Relaxed structures from a DFT study of interstitial Cu at the Zn core of the 30° Shockley partial in ZnSe (F-43m)

They can include metastable forms and reference structures, such as a clean host or a free molecule. Learned potentials proposed many of the starting structures, and made any amorphous part.

The defect in the dipole's cell (CuSe288Zn288, charge -1), relaxed in r2SCAN:
577
Lattice="21.4935 -19.6491 0.9503 20.2659 19.6491 -1.1305 0 0 16.0278" pbc="T T T"
Se 11.008 9.372 -0.53
Zn 27.239 10.268 -0.515
Se 27.236 12.696 -0.477
Se 15.692 6.11 -0.373
Zn 24.961 6.976 -0.402
Se 17.989 9.384 -0.37
Se 24.938 9.417 -0.423
Zn 13.33 10.178 -0.43
Zn 20.303 10.21 -0.368
Se 13.357 12.651 -0.423
Zn 15.685 13.463 -0.351
Zn 22.631 13.502 -0.377
Zn 22.728 3.685 -0.26
Se 22.665 6.133 -0.346
Zn 18.003 6.925 -0.34
Se 20.314 12.663 -0.345
Se 22.665 15.949 -0.307
Zn 18.069 16.759 -0.258
Zn 20.609 0.406 -0.084
Cu 30.299 -0.199 0.029
Zn 13.695 0.389 -0.028
Se 23.105 -3.694 0.096
Zn 18.449 -2.868 0.088
Zn 25.416 -2.892 0.127
Se 16.163 -3.695 0.152
Se 13.918 -6.97 0.338
Se 27.86 -6.964 0.256
Zn 30.19 -6.167 0.337
Se 30.212 -3.675 0.259
Zn 11.546 -2.864 0.295
Zn 9.291 -6.144 0.55
Se 9.273 -3.728 0.622
Zn 32.565 -2.872 0.577
Se 37.229 -3.724 0.678
Zn 4.723 -2.848 0.757
Se 32.57 -0.392 0.78
Se 39.683 -0.429 0.819
Se 4.805 -0.399 0.863
Zn 37.401 0.413 0.876
Zn 2.539 0.429 0.962
Zn 9.392 0.279 1.057
Se 37.57 2.861 1.077
Zn 5.12 3.676 1.201
Zn 32.997 3.762 1.225
Se 33.053 6.195 1.283
Se 9.818 2.762 1.372
Se 30.69 3.032 1.405
Zn 7.518 6.895 1.405
Se 12.166 6.043 1.541
Zn 28.414 7.037 1.469
Se 28.404 9.464 1.475
Zn 26.085 13.516 1.542
Zn 12.174 3.534 1.595
Se 26.134 6.153 1.591
Zn 14.48 6.881 1.618
Se 14.494 9.357 1.579
Se 21.467 9.395 1.632
Zn 16.812 10.183 1.63
Zn 23.776 10.23 1.589
Se 23.774 12.673 1.616
Se 16.958 2.848 1.729
Se 23.907 2.857 1.747
Zn 26.185 3.71 1.69
Se 19.189 6.121 1.669
Zn 21.493 6.945 1.658
Se 16.838 12.647 1.651
Zn 19.159 13.477 1.664
Se 19.208 15.934 1.736
Zn 21.535 16.778 1.709
Se 28.499 -0.497 1.758
Zn 19.255 3.667 1.751
Se 21.775 -0.422 1.938
Zn 17.148 0.398 1.92
Zn 24.057 0.411 1.929
Se 14.881 -0.427 1.977
Se 24.25 -16.766 2.116
Zn 19.624 -15.951 2.148
Se 19.625 -3.687 2.102
Zn 14.974 -2.87 2.145
Zn 21.924 -2.873 2.09
Se 19.694 -13.499 2.219
Se 26.658 -13.505 2.231
Zn 22.017 -12.68 2.198
Se 22.034 -10.223 2.218
Zn 24.356 -9.422 2.234
Se 17.381 -6.953 2.236
Se 24.34 -6.962 2.197
Zn 26.661 -6.176 2.246
Zn 19.685 -6.136 2.187
Se 26.603 -3.715 2.151
Zn 28.923 -2.924 2.196
Zn 15.101 -12.656 2.305
Se 29.019 -10.266 2.323
Se 15.099 -10.219 2.338
Zn 17.407 -9.397 2.258
Zn 12.749 -6.136 2.343
Se 12.705 -3.717 2.293
Zn 31.339 -9.449 2.412
Se 31.356 -6.964 2.364
Zn 30.598 0.77 2.416
Zn 10.459 -9.387 2.492
Se 10.445 -6.962 2.537
Zn 33.687 -6.168 2.519
Se 33.728 -3.694 2.583
Zn 8.134 -2.822 2.636
Se 5.828 -3.704 2.743
Zn 36.073 -2.883 2.676
Se 36.163 -0.419 2.824
Zn 40.853 0.416 2.829
Zn 6.016 0.37 2.873
Se 8.226 -0.462 2.986
Se 1.375 -0.413 2.955
Zn 33.856 0.428 2.985
Zn 36.421 3.693 3.087
Se 6.263 2.843 3.204
Se 34.1 2.87 3.201
Zn 31.904 7.023 3.305
Zn 8.663 3.504 3.388
Se 8.672 6.032 3.412
Zn 29.645 3.838 3.493
Se 29.583 6.259 3.458
Zn 10.988 6.873 3.522
Se 11.005 9.363 3.476
Zn 27.241 10.266 3.493
Se 27.236 12.694 3.53
Se 13.435 2.799 3.638
Se 15.689 6.103 3.63
Zn 24.968 6.971 3.599
Se 17.988 9.382 3.635
Se 24.94 9.413 3.583
Zn 13.327 10.179 3.571
Zn 20.302 10.209 3.637
Se 13.352 12.652 3.576
Zn 22.63 13.501 3.629
Se 27.39 2.866 3.659
Zn 15.729 3.637 3.706
Zn 22.736 3.683 3.744
Se 22.669 6.131 3.661
Zn 18 6.922 3.664
Se 20.313 12.663 3.661
Zn 15.678 13.47 3.65
Se 22.665 15.949 3.7
Zn 18.063 16.764 3.743
Se 20.445 2.854 3.766
Se 11.445 -0.51 3.865
Se 18.325 -0.418 3.943
Se 25.265 -0.419 3.929
Zn 20.606 0.406 3.929
Zn 27.567 0.418 3.925
Zn 13.654 0.324 3.985
Se 20.765 -16.778 4.139
Zn 23.1 -15.95 4.122
Se 23.114 -3.686 4.105
Zn 18.445 -2.866 4.096
Zn 25.423 -2.872 4.135
Se 23.169 -13.49 4.198
Zn 18.547 -12.677 4.23
Zn 25.504 -12.685 4.228
Se 25.529 -10.217 4.242
Zn 20.876 -9.406 4.223
Se 20.859 -6.952 4.193
Zn 16.211 -6.127 4.24
Zn 23.171 -6.143 4.194
Se 16.156 -3.687 4.157
Se 30.215 -3.605 4.237
Se 16.232 -13.506 4.293
Se 18.562 -10.225 4.255
Zn 13.941 -9.392 4.35
Zn 27.861 -9.421 4.308
Se 13.915 -6.961 4.341
Se 27.869 -6.943 4.26
Zn 30.188 -6.096 4.337
Zn 11.564 -2.843 4.334
Se 11.628 -10.196 4.477
Zn 9.288 -6.13 4.561
Se 9.272 -3.72 4.62
Zn 32.592 -2.888 4.61
Se 37.222 -3.714 4.674
Zn 30.778 0.657 4.723
Zn 4.723 -2.849 4.766
Se 39.669 -0.423 4.81
Zn 37.373 0.403 4.847
Se 4.804 -0.4 4.884
Se 32.921 -0.482 5.041
Zn 2.539 0.429 4.97
Se 37.565 2.856 5.07
Zn 5.108 3.681 5.192
Zn 33.031 3.783 5.237
Se 33.068 6.212 5.29
Se 9.897 2.768 5.444
Zn 7.512 6.911 5.381
Se 30.757 3.015 5.499
Se 12.184 6.087 5.547
Zn 28.417 7.038 5.473
Se 28.405 9.465 5.486
Zn 26.092 13.522 5.546
Zn 12.205 3.605 5.592
Zn 26.205 3.7 5.641
Se 26.14 6.147 5.593
Zn 14.5 6.902 5.62
Se 14.5 9.372 5.584
Se 21.468 9.398 5.638
Zn 16.817 10.192 5.633
Zn 23.777 10.234 5.591
Se 23.778 12.678 5.622
Se 16.954 2.85 5.732
Se 23.92 2.857 5.748
Se 19.187 6.123 5.675
Zn 21.493 6.946 5.66
Se 16.838 12.655 5.652
Zn 19.159 13.482 5.667
Se 19.205 15.938 5.737
Zn 21.531 16.782 5.713
Zn 10.272 0.28 5.771
Zn 19.253 3.668 5.753
Se 21.796 -0.418 5.941
Se 28.813 -0.363 5.928
Zn 17.152 0.401 5.935
Zn 24.083 0.409 5.91
Se 14.886 -0.429 5.996
Se 24.244 -16.765 6.122
Zn 19.621 -15.952 6.146
Se 19.631 -3.682 6.107
Se 26.649 -3.669 6.149
Zn 21.931 -2.868 6.094
Se 19.697 -13.497 6.223
Se 26.655 -13.499 6.232
Zn 22.02 -12.675 6.204
Se 22.042 -10.216 6.225
Zn 24.365 -9.407 6.24
Se 17.385 -6.948 6.24
Se 24.359 -6.943 6.203
Zn 19.689 -6.131 6.192
Zn 26.681 -6.137 6.247
Zn 14.985 -2.869 6.164
Zn 28.958 -2.806 6.175
Zn 15.114 -12.646 6.309
Se 29.017 -10.255 6.321
Se 15.104 -10.21 6.343
Zn 17.412 -9.391 6.263
Se 12.718 -3.729 6.311
Zn 31.339 -9.441 6.411
Se 31.353 -6.955 6.357
Zn 12.753 -6.15 6.358
Zn 10.46 -9.389 6.496
Se 10.447 -6.965 6.541
Zn 33.694 -6.198 6.538
Se 33.75 -3.736 6.617
Zn 8.164 -2.854 6.654
Zn 36.088 -2.902 6.696
Se 5.842 -3.694 6.75
Zn 40.843 0.419 6.824
Se 8.212 -0.434 6.911
Se 36.308 -0.444 6.897
Zn 5.98 0.446 6.88
Se 1.366 -0.409 6.958
Zn 34.063 0.454 6.981
Zn 36.473 3.712 7.095
Se 6.274 2.887 7.2
Se 34.165 2.891 7.211
Zn 31.907 7.024 7.303
Zn 8.672 3.623 7.375
Se 8.665 6.103 7.406
Zn 29.586 3.831 7.454
Se 29.585 6.25 7.469
Zn 11 6.886 7.535
Se 11.007 9.374 7.481
Zn 27.239 10.269 7.499
Se 27.235 12.697 7.538
Se 13.444 2.829 7.642
Se 15.69 6.111 7.638
Zn 24.966 6.972 7.592
Se 17.987 9.386 7.64
Se 24.939 9.415 7.587
Zn 13.333 10.17 7.585
Zn 20.301 10.213 7.64
Se 13.363 12.64 7.595
Zn 22.629 13.504 7.633
Se 27.353 2.892 7.675
Zn 15.747 3.65 7.716
Zn 22.74 3.683 7.736
Se 22.669 6.132 7.664
Zn 18.001 6.928 7.669
Se 20.312 12.666 7.665
Zn 15.688 13.457 7.663
Se 22.663 15.952 7.703
Zn 27.534 0.451 7.838
Se 20.448 2.857 7.768
Zn 18.077 16.757 7.758
Se 11.45 -0.464 7.942
Se 18.342 -0.416 7.949
Se 25.268 -0.415 7.938
Zn 20.626 0.409 7.931
Zn 13.691 0.39 7.984
Se 20.762 -16.775 8.142
Zn 23.098 -15.947 8.129
Se 23.128 -3.677 8.111
Zn 18.455 -2.863 8.104
Zn 25.441 -2.87 8.124
Se 23.173 -13.487 8.204
Zn 18.563 -12.665 8.236
Zn 25.509 -12.685 8.237
Se 25.531 -10.216 8.249
Zn 20.883 -9.398 8.228
Se 20.866 -6.944 8.199
Zn 16.217 -6.13 8.247
Zn 23.179 -6.135 8.197
Se 16.168 -3.69 8.168
Se 30.208 -3.614 8.236
Se 16.25 -13.49 8.3
Se 18.57 -10.215 8.262
Zn 27.865 -9.426 8.317
Se 27.87 -6.943 8.265
Zn 30.192 -6.11 8.337
Zn 11.545 -2.864 8.309
Zn 13.943 -9.396 8.357
Se 13.921 -6.966 8.352
Se 11.627 -10.197 8.485
Zn 9.291 -6.144 8.563
Se 9.272 -3.728 8.636
Zn 32.561 -2.916 8.6
Se 37.239 -3.73 8.693
Zn 4.721 -2.846 8.768
Se 39.726 -0.433 8.841
Se 4.802 -0.397 8.874
Se 32.801 -0.429 8.923
Zn 37.458 0.416 8.9
Zn 2.536 0.432 8.971
Zn 9.389 0.28 9.068
Se 37.592 2.867 9.09
Zn 5.119 3.678 9.213
Zn 33.094 3.792 9.226
Se 33.066 6.212 9.294
Zn 30.77 0.677 9.389
Se 9.817 2.762 9.385
Zn 7.518 6.898 9.418
Se 30.764 3.039 9.464
Zn 28.416 7.042 9.476
Se 28.405 9.467 9.492
Zn 12.172 3.534 9.608
Zn 26.172 3.732 9.647
Se 12.166 6.042 9.553
Se 26.132 6.169 9.601
Zn 14.48 6.878 9.632
Se 14.496 9.353 9.596
Se 21.465 9.399 9.642
Zn 16.814 10.179 9.644
Zn 23.773 10.233 9.594
Se 23.771 12.676 9.627
Zn 26.083 13.52 9.553
Se 16.954 2.851 9.738
Se 19.185 6.125 9.678
Zn 21.488 6.95 9.661
Se 16.842 12.642 9.666
Zn 19.162 13.475 9.678
Zn 21.539 16.777 9.724
Se 23.908 2.861 9.757
Zn 19.25 3.671 9.753
Se 19.214 15.931 9.753
Se 28.734 -0.41 9.931
Zn 17.142 0.4 9.925
Zn 24.097 0.417 9.925
Se 14.877 -0.426 9.988
Se 21.81 -0.413 9.952
Se 24.248 -16.763 10.127
Se 19.639 -3.678 10.116
Zn 21.94 -2.866 10.1
Zn 19.643 -15.944 10.16
Se 19.705 -13.491 10.232
Se 26.659 -13.501 10.244
Zn 22.027 -12.67 10.211
Se 22.045 -10.211 10.232
Zn 24.367 -9.404 10.247
Se 17.389 -6.946 10.25
Se 24.36 -6.94 10.21
Zn 19.694 -6.129 10.199
Se 26.651 -3.67 10.158
Zn 14.973 -2.87 10.157
Zn 28.98 -2.894 10.206
Zn 15.121 -12.645 10.315
Se 29.019 -10.26 10.335
Zn 17.415 -9.39 10.27
Zn 26.682 -6.144 10.252
Se 12.704 -3.716 10.306
Se 15.106 -10.21 10.351
Zn 31.339 -9.442 10.419
Se 31.355 -6.954 10.363
Zn 12.75 -6.135 10.356
Zn 10.46 -9.385 10.503
Zn 33.693 -6.186 10.538
Se 10.446 -6.961 10.551
Se 33.743 -3.711 10.608
Zn 8.133 -2.82 10.649
Zn 36.092 -2.903 10.696
Se 5.826 -3.701 10.755
Se 36.258 -0.437 10.875
Zn 6.013 0.371 10.885
Zn 40.874 0.42 10.855
Zn 34.013 0.466 10.917
Se 8.223 -0.46 10.998
Se 1.391 -0.413 10.974
Zn 36.478 3.714 11.105
Se 6.261 2.844 11.216
Se 34.156 2.893 11.219
Zn 31.914 7.024 11.317
Zn 8.662 3.503 11.401
Se 8.671 6.032 11.424
Zn 29.584 3.83 11.473
Se 29.591 6.243 11.467
Zn 10.988 6.872 11.534
Se 11.005 9.362 11.483
Zn 27.235 10.275 11.503
Se 27.234 12.701 11.543
Se 15.689 6.101 11.645
Zn 24.951 6.986 11.602
Se 24.934 9.424 11.593
Zn 13.328 10.171 11.588
Se 13.357 12.645 11.596
Zn 22.631 13.5 11.643
Se 13.434 2.799 11.651
Se 27.342 2.932 11.683
Zn 15.728 3.636 11.719
Zn 22.715 3.695 11.738
Se 22.659 6.14 11.669
Zn 18 6.921 11.677
Se 17.988 9.38 11.65
Zn 20.302 10.208 11.651
Se 20.315 12.661 11.677
Zn 15.685 13.458 11.667
Se 22.667 15.948 11.717
Zn 27.513 0.53 11.828
Se 20.431 2.858 11.77
Zn 18.074 16.759 11.763
Se 11.442 -0.51 11.878
Se 18.315 -0.419 11.946
Zn 20.591 0.41 11.917
Se 25.294 -0.415 11.965
Zn 13.651 0.325 11.997
Zn 23.106 -15.947 12.137
Se 23.135 -3.674 12.12
Zn 18.444 -2.866 12.106
Zn 25.45 -2.882 12.144
Se 20.772 -16.774 12.157
Se 23.173 -13.487 12.212
Zn 18.563 -12.666 12.244
Zn 25.506 -12.683 12.242
Zn 20.884 -9.398 12.236
Se 20.868 -6.943 12.206
Zn 23.181 -6.135 12.206
Se 16.155 -3.687 12.169
Se 16.247 -13.491 12.309
Se 18.57 -10.216 12.269
Se 25.53 -10.214 12.256
Zn 27.861 -9.422 12.321
Se 27.867 -6.941 12.274
Zn 16.211 -6.127 12.253
Se 30.212 -3.629 12.265
Zn 11.563 -2.843 12.347
Zn 13.941 -9.392 12.362
Se 13.915 -6.961 12.354
Zn 30.194 -6.131 12.35
Se 11.626 -10.198 12.491
Zn 9.287 -6.128 12.574
Se 9.271 -3.719 12.633
Zn 32.569 -2.917 12.608
Se 37.234 -3.727 12.696
Zn 4.724 -2.849 12.782
Se 39.695 -0.429 12.839
Se 4.809 -0.4 12.901
Se 32.813 -0.433 12.883
Zn 37.414 0.413 12.896
Zn 2.545 0.429 12.992
Se 37.58 2.862 13.1
Zn 5.11 3.68 13.207
Zn 33.088 3.789 13.255
Se 33.063 6.209 13.307
Zn 7.512 6.907 13.394
Se 9.898 2.768 13.458
Se 30.751 3.05 13.475
Zn 28.407 7.047 13.475
Se 28.401 9.469 13.491
Zn 30.862 0.694 13.59
Zn 12.206 3.605 13.606
Se 12.184 6.087 13.56
Se 26.121 6.178 13.602
Zn 14.501 6.899 13.636
Se 14.5 9.37 13.601
Zn 23.775 10.235 13.608
Se 23.778 12.679 13.638
Zn 26.091 13.523 13.561
Se 16.952 2.849 13.746
Zn 26.135 3.747 13.678
Se 19.185 6.122 13.689
Zn 21.489 6.947 13.677
Se 21.467 9.398 13.653
Zn 16.819 10.188 13.651
Se 16.841 12.65 13.672
Zn 19.162 13.478 13.685
Zn 21.534 16.779 13.731
Zn 10.274 0.28 13.788
Se 23.878 2.867 13.751
Zn 19.249 3.668 13.767
Se 19.209 15.934 13.758
Se 21.752 -0.424 13.933
Zn 17.147 0.4 13.944
Zn 24.015 0.426 13.898
Se 14.882 -0.431 14.007
Se 28.797 -0.43 14.049
Se 24.245 -16.765 14.139
Se 19.626 -3.686 14.118
Zn 21.925 -2.874 14.104
Zn 19.636 -15.948 14.169
Se 19.7 -13.495 14.24
Se 26.656 -13.501 14.246
Zn 22.024 -12.675 14.22
Se 22.042 -10.216 14.24
Se 24.357 -6.945 14.219
Zn 19.686 -6.135 14.204
Se 26.648 -3.675 14.178
Zn 14.982 -2.87 14.176
Zn 15.117 -12.646 14.326
Se 29.017 -10.259 14.333
Zn 17.41 -9.394 14.277
Zn 24.365 -9.41 14.256
Se 17.382 -6.95 14.253
Zn 26.68 -6.154 14.268
Se 12.716 -3.731 14.324
Zn 28.986 -2.948 14.254
Se 15.101 -10.211 14.357
Zn 31.342 -9.456 14.424
Se 31.357 -6.97 14.372
Zn 12.752 -6.151 14.371
Zn 10.459 -9.389 14.51
Zn 33.691 -6.188 14.546
Se 10.445 -6.966 14.553
Se 33.736 -3.714 14.614
Zn 8.165 -2.854 14.669
Zn 36.087 -2.908 14.704
Se 5.843 -3.693 14.765
Se 8.215 -0.434 14.927
Se 36.243 -0.445 14.884
Zn 5.983 0.445 14.897
Zn 33.987 0.424 14.947
Zn 40.85 0.417 14.856
Se 1.371 -0.412 14.979
Zn 36.451 3.704 15.115
Se 6.275 2.887 15.215
Se 34.139 2.868 15.236
Zn 31.899 7.019 15.333
Zn 8.673 3.621 15.39
Se 8.666 6.102 15.42
Zn 29.544 3.845 15.491
Se 29.569 6.258 15.462
Zn 11.001 6.884 15.55
Se 13.446 2.829 15.657
Se 27.302 2.913 15.665
Zn 15.749 3.647 15.734
Se 20.44 2.854 15.784
Se 25.132 -0.442 15.915
Zn 27.331 0.499 15.868
Se 11.453 -0.463 15.958
Se 18.329 -0.421 15.96
Zn 23.1 -15.95 16.148
Se 20.765 -16.778 16.166
Se 23.17 -13.491 16.22
Zn 20.875 -9.407 16.243
Se 20.854 -6.954 16.212
Zn 23.166 -6.15 16.213
Se 16.237 -13.499 16.317
Zn 18.553 -12.673 16.251
Zn 25.507 -12.693 16.251
Se 18.561 -10.223 16.276
Se 25.526 -10.226 16.264
Zn 27.86 -9.444 16.332
Zn 16.213 -6.134 16.261
Zn 13.938 -9.4 16.373
Se 11.622 -10.201 16.498
